Simulation summary

compound  symmetry  theory  ΔE(VB1–VB2) [eV]
TlSe-type TlInTe$_2$  -  r2SCAN+rVV10  0.52
monoclinic C$_8$H$_5$FO$_4$  P2$_1$/m, No. 11  r2SCAN+rVV10  0.00
tetragonal Ag2 F6 Sn1  P4$_2$/mnm, No. 136  r²SCAN  0.00
orthorhombic Cs2 S2 Te1 Ti1  Cmcm, No. 63  r2SCAN+rVV10  0.22
AuIn5S8  F-43m  r²SCAN  0.00
rhombohedral H6 Hf1 K2 O6  R-3, No. 148  r2SCAN+rVV10  0.00
Ba2ZnF6  I4/mmm  r²SCAN  0.19
rhombohedral Li4 Nb1 O12 Ta3  R3, No. 146  r²SCAN  0.00
rhombohedral As2 Be1 K4  R-3m, No. 166  r2SCAN+rVV10  0.00
orthorhombic Na1 O4 Si1 Tl1  Pnma, No. 62  r²SCAN  0.00
rhombohedral Na4 Se8 Tb3 Y1  R-3m, No. 166  r2SCAN+rVV10  0.00
triclinic C$_7$H$_{14}$ClNS$_2$Sn  P-1, No. 2  r2SCAN+rVV10  0.01
monoclinic C$_{16}$H$_{12}$ClNO$_2$S  Cc, No. 9  r2SCAN+rVV10  0.00
triclinic C$_{19}$H$_{11}$NO$_3$  P-1, No. 2  r2SCAN+rVV10  0.22
hexagonal P7 Rb3 S25 Ti3  P6$_3$, No. 173  r2SCAN+rVV10  0.00
tetragonal As1 Ca2 Cl3 Sr1  P4/mmm, No. 123  r2SCAN+rVV10  0.36
tetragonal Au1 Cl5 Cs2  I4mm, No. 107  r2SCAN+rVV10  0.32
rhombohedral H6 Ru1 Th1  R-3m, No. 166  r²SCAN  0.27
monoclinic K2 Li2 O4 Zr1  C2/m, No. 12  r²SCAN  0.01
RbKSeO3  P-3m1  r²SCAN  0.02
monoclinic Cs1 I1 N1  C2/m, No. 12  r2SCAN+rVV10  0.00
rhombohedral Ba3 K1 Nb1 O6  R-3c, No. 167  r²SCAN  0.00
monoclinic F6 H1 K1  C2/m, No. 12  r²SCAN  0.00
YSc3Te6  P21/m  r2SCAN+rVV10  0.19
orthorhombic Cl3 Cu3 P8 S6  Pnma, No. 62  r²SCAN  0.00
monoclinic Ba1 O9 Te1 W2  P2$_1$, No. 4  r²SCAN  0.07
triclinic MgH$_2$P$_2$O$_6$·4H$_2$O  P-1, No. 2  r2SCAN+rVV10  0.59
monoclinic Bi2 O2 S1  C2/c, No. 15  r²SCAN  0.31
monoclinic Cs2 S2 Se1 Sn1  C2/m, No. 12  r2SCAN+rVV10  0.04
orthorhombic P5 Rb1  Pmc2$_1$, No. 26  r2SCAN+rVV10  0.00
tetragonal Cu1 Ga2 Li1 Te4  I-4, No. 82  r2SCAN+rVV10  0.02
monoclinic Rb2 S6 Tm2 Zr1  C2/m, No. 12  r2SCAN+rVV10  0.00